4H-SiC in P63mc, P_Si–Mg_Si, ground-state structure at each charge state q by HSE06 (remark: not checked against measurements) -> change in formation energy at a hydrostatic volume change of -1.5% (charge 0) 103 meV, change in formation energy at a hydrostatic volume change of +1.5% (charge 0) -103 meV, change in formation energy at -2% biaxial strain in the (001) plane (charge 0) 218 meV, change in formation energy at +2% biaxial strain in the (001) plane (charge 0) -275 meV, change in formation energy at -1% strain under uniaxial stress along [100] in the most favourable orientation (charge 0) 8 meV, change in formation energy at +1% strain under uniaxial stress along [100] in the most favourable orientation (charge 0) -97 meV
monoclinic HfO2, Si_Hf–C_O, O site in a shell of 4 Hf, mean radius 2.20 Å, charge states +1 and 0 with net moments of 1 μB and 0 μB respectively by HSE06 (remark: it has rearranged away from the named sites; one charge is never the lowest (negative U); the host also self-traps holes; such values missed their lab check) -> emission width at 0 K (hole capture at charge 0) 0.54 eV
surface reaction CH3C(C)(O)O_ads → CH3C(O)O_ads + C_ads over Ir(100) by optB88-vdW//rev-vdW-DF2 (remark: not checked against measurements) -> reaction energy (each species adsorbed separately) -1.41 eV
HfZrO4 in Pc, Sc on Hf's site next to Sr on Hf's site, polar orthorhombic phase, Hf and Zr in alternate (001) planes, charge -1 by r²SCAN (remark: such values missed their lab check) -> initial-state O 1s binding-energy shift from the perfect crystal (one atom 3.0 Å from the defect's centre, the lower in value of 2 sorts there) -0.60 eV, initial-state O 1s binding-energy shift from the perfect crystal (one atom 3.0 Å from the defect's centre, the higher in value of 2 sorts there) -0.48 eV, initial-state O 1s binding-energy shift from the perfect crystal (one atom 3.5 Å from the defect's centre, the lower in value of 2 sorts there) -0.50 eV, initial-state O 1s binding-energy shift from the perfect crystal (one atom 3.5 Å from the defect's centre, the higher in value of 2 sorts there) 0.04 eV, initial-state O 1s binding-energy shift from the perfect crystal (one atom 3.7 Å from the defect's centre) -0.14 eV, initial-state O 1s binding-energy shift from the perfect crystal (one atom 3.8 Å from the defect's centre) -0.24 eV
GaP in F-43m, cleavage on the (111) plane, cut between atomic planes 2.36 Å apart, with Ga outermost on one side and P on the other by r²SCAN (remark: on a k-mesh that may miss the band edges) -> theoretical band gap (at a rigid opening of 0.15 Å) 1.86 eV, theoretical band gap (at a rigid opening of 0.3 Å) 1.68 eV, theoretical band gap (at a rigid opening of 0.45 Å) 1.43 eV, theoretical band gap (at a rigid opening of 0.6 Å) 1.15 eV, theoretical band gap (at a rigid opening of 0.8 Å) 0.80 eV, theoretical band gap (at a rigid opening of 1.05 Å) 0.41 eV
bare GaAs(110), band of the antisymmetric C-H stretch of CH3 bonded to N (the higher in wavenumber of 2 such; 2 modes per cell) at the reacting site after the step SiMe3(NMe2) → SiMe3* + NMe2*, 1.4 nm² cell by PBEsol (remark: the product may have lower forms) -> mean length of the stretching bonds 1.106 Å
gaseous AsMe2(OSiMe3)⁺, doublet, cation of: dimethyl(trimethylsiloxy)arsine by ωB97X-D3(BJ) -> Hirshfeld charge on the As atom 0.59 e, Hirshfeld charge on each methyl ligand 0.16 e, Hirshfeld charge on the trimethylsiloxo ligand 0.10 e, Hirshfeld spin population on the As atom 0.60, Hirshfeld spin population on each methyl ligand 0.1, Hirshfeld spin population on the trimethylsiloxo ligand 0.18
bixbyite In2O3 in Ia-3, C on O's site next to Ga on In's site, charge +2, C1 symmetry, local vibrational mode: the 3rd highest of 3 found about its light atoms, mainly a stretch of Ga-C by r²SCAN -> share of the mode's kinetic energy (on an O 1.27 Å from the defect's C, the higher in share of 2 such) 0.36, share of the mode's kinetic energy (on an O 1.27 Å from the defect's C, the lower in share of 2 such) 0.35, share of the mode's kinetic energy (on the defect's C) 0.26, share of the mode's kinetic energy (on a Ga 1.90 Å from the defect's C) 0.03, angle of the motion from a ⟨100⟩ direction (for the defect's C) 13 degrees
amorphous In3GaZn2O8 with an amorphous HfO2 overlayer, Zn atom (bonded to 5 O at 2.02 to 2.29 Å; 2.4 Å from the defect's centre; 0.6 Å into the amorphous In3GaZn2O8 from the interface) at an O vacancy with added H (charge +3; 1.1 Å into the amorphous In3GaZn2O8 from the interface) in a stack by r²SCAN ΔSCF on HSE06 geometries (remark: atoms' shifts narrowly missed their lab check; one small model of the interface; includes a wider rearrangement of the stack; atoms move off their sites; the passivant doesn't stay bonded at the defect) -> core-level Zn 2p binding-energy shift (relative to the same atom without the defect) 0.77 eV
a-InGaZnO4 (6.9 OH/nm²), band of the Zr-Cl stretch of Cl bonded to Zr (one mode per cell) at the reacting site after the step O-ZrCl3* + H2O → O-ZrCl2(OH)* + HCl (earlier: ZrCl4 binds at O-H and loses Cl as HCl), 1.2 nm² surface cell by PBEsol (remark: such values missed their lab check in r2SCAN+rVV10; one small patch, and a learned potential made the glass; other bonds also changed, which the equation doesn't show; the product may have lower forms) -> harmonic wavenumber 396 cm-1
amorphous 2:3:1 indium-gallium-zinc oxide, O atom (bonded to 1 In, 1 Ga and 2 Zn at 1.87 to 2.19 Å), no defects, quench #3 by LAK on r²SCAN geometries (remark: such values missed their lab check; a learned potential made the glass) -> quadrupole coupling C_Q of ¹⁷O 2.23 MHz
NiSi in Pnma, P on Si's site near Si on Ni's site by PBEsol (remark: not checked against measurements) -> formation energy relative to that of P on Ni's site -0.22 eV
(101) surface of α-cristobalite SiO2 with a single-silanol density of 4.9 nm⁻², C atom (in CH2In; bonded to 2 H and In) of the adsorbed product of the step O-InMe2* → O-In(CH2)* + CH4 (earlier: InMe3 binds at O-H and loses Me as CH4), surface coverage 0.61 nm⁻² by r²SCAN ΔSCF on r²SCAN+rVV10 geometries (remark: its lab check passed, but had no case like this; the product may have lower forms) -> core-level C 1s binding energy (from the vacuum level of the adsorbate-free surface, calibrated to one measured line) 288.37 eV
zb-ZnS(110), bare, etch step HF(g) → F (on 1 Zn) + H (on 1 S), with the surface's Zn-S parted (HF splitting its H-F bond, starting over Zn and S), 1.22 nm² supercell by r²SCAN+rVV10 (remark: not checked against measurements; the product is barely a minimum) -> reaction energy (from the separated reactants to the product) 0.26 eV
tetragonal SrTiO3 in I4/mcm, vacancy of O next to interstitial H, charge +1, Cs but nearly C2v symmetry, local vibrational mode: the 2nd highest of 3, a bend or wag of H across its bonds to Ti and Ti by HSE06 at r²SCAN's lattice (remark: the perfect host has unstable modes in r2SCAN; the H fills the vacancy; may lie within the host's longitudinal optical band) -> harmonic wavenumber (70-site cell, one k-point) 862 cm-1
GaN(0001), with three Cl for every four top Ga atoms, ligand transfer Cl* + Al(CH3)3 → CH3* + AlCl(CH3)2, which hands CH3 to a top Ga atom (originally bonded to 3 N and 2 Cl), 1.05 nm² cell by r²SCAN+rVV10 (remark: not checked against measurements; the polar slab has an unscreened field) -> adsorption energy before reaction (negative if bound) -0.64 eV, reaction energy (from the separated reactants to the adsorbed products, before desorption) -1.04 eV
amorphous Si2N2O surface with 1.7 NH2/nm², 3.4 OH/nm² and 3.4 NH/nm², etch step (*NH)2(*O)Si(OH) + HF(g) + H2O(g) → (*NH)2SiF(OH) + *OH + H2O(g) (HF breaking the Si-O back bond, with H2O as the proton's relay), Si site with initial bond lengths Si-O 1.62, 1.66 Å and Si-N 1.70, 1.73 Å, breaking the 1.66 Å bond, 1.18 nm² cell by rev-vdW-DF2//r²SCAN+rVV10 (remark: r2SCAN+rVV10 missed its lab check on barriers; a lower path may exist; its edge-sharing tetrahedra may be unusually reactive; one patch of a glass that a learned potential made; one site of one small amorphous model; the surface is metastable, as it has a lower form) -> activation barrier (from the adsorbed state) 2.32 eV, transition-state energy (relative to the separated reactants) 0.77 eV, reverse barrier (from the adsorbed products) 2.09 eV
IrSi in Pnma, dissolved Nb, element-rich limits at μi = μi(pure element) or where a vacancy formation energy reaches zero, other compounds neglected by PBEsol on r²SCAN geometries (remark: not checked against measurements) -> equilibrium activation energy of diffusion as an interstitial, from its most stable site (Ir-rich) 3.79 eV, equilibrium activation energy of diffusion as an interstitial, from its most stable site (Si-rich) 4.67 eV
amorphous In-Ga-Zn oxide (In:Ga:Zn = 2:1:3), In atom (bonded to 5 O; to 6 O without the defect; 2.43 Å from the defect) at an O vacancy (charge 0; the missing O was bonded to 2 In, 1 Ga and 1 Zn; nearest metals In at 2.3 Å, In at 2.4 Å, Zn at 2.5 Å, Ga at 3.0 Å and Zn at 3.2 Å) by HSE06 on r²SCAN geometries (remark: such values missed their lab check, which had only other elements; a learned potential made the glass) -> quadrupole coupling C_Q of ¹¹⁵In 314 MHz
gaseous AlH2Cl, name: chlorodihydridoaluminium by G0W0@ωB97X-D3(BJ)//ωB97X-D3(BJ) -> binding energy of occupied level 1 (counted from the highest, with levels of like energy grouped) 11.5 eV
diamond cubic Si in Fd-3m, Bi on Si's site next to a vacancy of Si, charge -1, spin 1, about C3v symmetry, nucleus: Si with 4 Si at 2.36 to 2.37 Å, 2.36 Å from the atom with the most spin, mean of 6 alike by HSE06 -> net spin on the atom (in its Voronoi cell) 0.037 electrons, net s spin on the atom (in its PAW sphere) 0.001 electrons, net p spin on the atom (in its PAW sphere) 0.009 electrons, net d spin on the atom (in its PAW sphere) 0.003 electrons
oxygen-vacancy–fluorine complex near the interface of an amorphous La2O3 film on amorphous SiO2, a-La2O3 side of interface 1, d = 0.5 Å by HSE06 (remark: one site in one model; not checked against measurements) -> binding energy (positive if bound) relative to a free F atom (charge +1 before and after) 6.71 eV, binding energy (positive if bound) relative to a free F atom (Fermi level at mid-gap of amorphous La2O3) 6.49 eV
wurtzite GaN alloyed with Be and Ge at 4.17% and 4.17% of the cation sites, respectively, zero pressure, one Ga44Be2Ge2N48 SQS by HSE06 (remark: not checked against measurements) -> electromechanical coupling kt² 1.4 %
gas-phase reactant complex of Nb(N(CH3)2)5 + HCOOH -> Nb(N(CH3)2)4(HCOO) + HN(CH3)2 (protolysis), S = 0 by PBE0-D3(BJ)//ωB97X-D3(BJ) (remark: not checked against measurements) -> enthalpy at 298 K relative to the separated reactants -42.6 kJ/mol
reaction in water in which H2O2, acting with the F⁻ anion, oxidizes the Ge–Si bond of GeH2(OH)-SiH3 (a molecular model of SiGe), 3 additional explicit water molecules, 1 M preassociated etchant, stepwise oxidation by ωB97M-V/SMD//B3LYP-D4 (remark: this method missed its lab check) -> electronic energy of the reactant complex relative to the separated reactants -39.2 kJ/mol, electronic energy of the first transition state relative to the separated reactants (Si-O forms and 2 H transfers) 28.2 kJ/mol, electronic energy of the intermediate relative to the separated reactants (with the bond whole) 7.3 kJ/mol, electronic energy of the second transition state relative to the separated reactants (Ge-O forms, Ge-Si breaks and O-O breaks) 40.1 kJ/mol, electronic energy of the product complex relative to the separated reactants -493.9 kJ/mol
HfOF2 in the amorphous phase, reaction Hf* + F* + HNMe2(g) → Hf(NMe2)* + HF(g) at a top Hf atom (originally bonded to 6 F), 1.39 nm² supercell by HSE06-D3(BJ)//r²SCAN+rVV10 (remark: not checked against measurements; one site of one small amorphous model) -> reaction energy of the ligand's uptake 0.74 eV
Sn_Si defect 5.1 Å beneath the Si/Ti-terminated (0001) surface of Ti5Si3 by rev-vdW-DF2 -> height of Sn above the clean surface's top atoms -5.08 Å, displacement of Sn from the lattice site 0.05 Å, distance from Sn to the nearest Ti 2.66 Å, distance from Sn to the nearest Si 3.00 Å, Bader charge of Sn -1.32 e, largest displacement of a host atom 0.19 Å
clean Pt(111), O atom (in CO; bonded to C; one of 2 alike) of the adsorbed product of the step Co(C5H5)(CO)* → Co(C5H5)* + CO* (earlier: CoCp(CO)2 dissociates at its bond to CO), surface coverage 0.94 nm⁻² by r²SCAN+rVV10 (remark: the program warned about the relaxation's electronic state; the product may have lower forms) -> bond length O-C 1.19 Å, height above the adsorbate-free surface's top heavy atom 2.6 Å
Mo3Al in Pm-3n, K diffusion by exchange with a vacancy, Mo sublattice, paired with V_Mo, rich limits at the elemental references or the onset of spontaneous vacancy formation, other compounds not considered by optB86b-vdW on r²SCAN geometries (remark: the same calculation in r2SCAN missed its lab check; diffusion in real samples may be far faster) -> activation energy of diffusion with equilibrium vacancies (Mo-rich) 5.26 eV, activation energy of diffusion with equilibrium vacancies (Al-rich) 4.96 eV
short-circuited Rh/o-Hf0.5Zr0.5O2/Rh heterostructure (polar Pca2_1 phase, all layers (111)-oriented), 6 cation planes thick, ordered alloy, fcc Rh strained to fit the film, abrupt single-domain model, polarization counted from cubic fluorite, with 1/2 O removed for each outermost cation at its top interface, polarized toward the top interface by LDA on r²SCAN+rVV10 geometries (remark: not checked against measurements; includes any change in the interface's reconstruction) -> energy change from the stoichiometric interface (relative to O2 at 0 K, uncorrected) 3.51 eV per O removed
intermediate in the aqueous cleavage of the Si-O bond of Si(CH3)2(OH)-OSi(OH)3 (a cluster model of a low-k organosilicate) by water (helped by NH3), 3 further explicit waters, etchant at 1 mol/L, associative path; at this point: adduct by ωB97M-V/SMD//B3LYP-D4 -> Si-O Wiberg bond order (bond to the leaving group) 0.66, intrinsic atomic orbital charge on the central Si 1.66 e, intrinsic atomic orbital charge on the leaving O -1.01 e
clean Cu(111), surface Cu atom (bonded to 9 Cu, and to Al of the adsorbate; 0.1 Å above the adsorbate-free surface's top heavy atom) beside the adsorbed product of the step AlMe2(OiPr) → AlMe(OiPr)* + Me*, surface coverage 1.14 nm⁻² by RPBE ΔSCF on r²SCAN+rVV10 geometries (remark: its lab check passed, but had no case like this; the product may have lower forms) -> core-level Cu 2p3/2 binding energy (from the Fermi level, calibrated to one measured line) 932.58 eV, core-level Cu 2p3/2 binding-energy shift (relative to the substrate's own line) -0.23 eV